DFT results

orthorhombic Pt₃P₂ (Ibam, orthorhombic), compare: mixture by RPBE -> volume in RPBE 16.05 Å³ per atom, formation energy in RPBE -0.365 eV per atom
(001) tetragonal LaRuGa surface (P4/nmm, tetragonal) by RPBE -> adsorption energy of N by RPBE -0.05 eV
cubic PaSb (Fm3̄m, cubic) by r2SCAN -> volume 29.3 Å³ per atom
rhombohedral YCuTe₂ (R3̄m, rhombohedral) by r2SCAN -> density 6.33 g/cm³, cohesive energy 4.02 eV/atom
rhombohedral TlSbO₃ (R3̄, rhombohedral) by rev-vdW-DF2 -> density 6.87 g/cm³, energy above competing phases -87 meV/atom
tetragonal BaAg₂SiSe₄ (I4̄2m, tetragonal) by r2SCAN -> density 5.50 g/cm³, energy above competing phases -14 meV/atom, cohesive energy 3.75 eV/atom; vs lab value: density = 5.631 g/cm³ (tetragonal, calculated from X-ray cell)
(0001) rhombohedral CsPt₂Ag surface (R3̄m, rhombohedral) by r2SCAN -> surface energy 0.37 J/m²
gallium-doped germanium with a dopant concentration of 10^20.3 cm⁻³, grown at 900 °C under a hydrogen partial pressure of 10^−2 bar and subsequently annealed at 675 °C by our DFT code (r2SCAN) -> log10 of the holes per cm³ 20.30, log10 of the solubility per cm³ 20.94
rhombohedral LiPbCl₃ (R3c, rhombohedral) by r2SCAN+rVV10 -> density 4.50 g/cm³, energy above competing phases 36 meV/atom, cohesive energy 3.42 eV/atom
triclinic PbGeS₂ (P1̄, triclinic) by HSE06 -> calculated least direct gap 1.89 eV
monoclinic Pb₂CdF₆ (P2₁/c, monoclinic) by r2SCAN -> density 7.25 g/cm³, energy above competing phases 25 meV/atom, cohesive energy 3.84 eV/atom
Si: the Si(001) surface with 1 As, 1 P and 4 H added, structure e28d6a by r2SCAN -> energy from the start -4.52 eV
Ir7Al (P4/mmm) by r2SCAN -> formation energy -0.19 eV per atom
orthorhombic NbPS (Immm, orthorhombic) by r2SCAN, with faces that a learned potential relaxed and DFT didn't -> formation energy of a 5 nm particle, from slabs that a learned potential relaxed and DFT didn't -0.824 eV per atom
Be–O complex in 10-nm-thick Ga₁₇In₁₉N₃₆ by HSE06 with charge correction, with the valence edge from PBE+U shifted to HSE06 -> level above the valence edge 0.1658 eV
hexagonal ZrMoP (P6̄2m, hexagonal) by r2SCAN -> density 7.57 g/cm³, energy above competing phases -35 meV/atom, cohesive energy 5.98 eV/atom, states at Fermi level 0.38 per eV per atom
elpasolite-type Rb₂NaAlF₆ by r2SCAN -> formation energy -3.46 eV per atom
Cs2EuBr4 (I4/mmm) by the free ion's multiplets -> free f ion's effective moment at 300 K 7.9 μB
rhombohedral GeAs₂Te₄ (R3̄m, rhombohedral) by r2SCAN+rVV10 -> barrier to sliding 2.28 meV/Å²
orthorhombic Al₂CO (Pmc2₁, orthorhombic) by HSE06 -> volume 11.0 Å³ per atom
layer of silicon 22 nm thick, doped with 6×10²⁰ cm⁻³ arsenic on a substrate with 3×10¹⁸ cm⁻³ boron and held at 1250 °C for 0.031 s with the interstitial concentration scaled by a factor of 0.5 by r2SCAN solubility by mass action in a pair-diffusion simulation -> active dopant at the surface 17.4 10¹⁹ cm⁻³
Si solute in (001)-oriented Ge (+1% strain) in contact with Te at Δμ = −0.2 eV by r2SCAN -> surface energy 0.349 J/m², distance to a phase boundary 0.71 eV, segregation energy -0.111 eV
H–Si–NH–Si(O)–Cl dimers by VASP (PBE, initial state) -> Si 2p shift of the right atom 1.02 eV
sodium-doped SnS with a dopant concentration of 10^19.5 cm⁻³, grown at 650 °C and anion share 1 by HSE (33% exact exchange) -> acceptor level 0.00140 eV